[r2SCAN+SOC] CaTiS3O12 [R3c, rhombohedral], hole-type charge carriers (remark: The holes are so heavy that they may hop rather than move in bands, which the calculation assumes): S at carrier concentration 1e+18 cm⁻³ and T = 600 K = 800 μV/K, S at carrier concentration 1e+19 cm⁻³ and T = 600 K = 601 μV/K, S at carrier concentration 1e+20 cm⁻³ and T = 600 K = 403 μV/K, S at carrier concentration 1e+21 cm⁻³ and T = 600 K = 200 μV/K
[DFT-r2SCAN] CaScSi3O9H [P-1, triclinic]: hole–LO-phonon Fröhlich coupling αh = 8.30, mean longitudinal optical phonon energy = 75 meV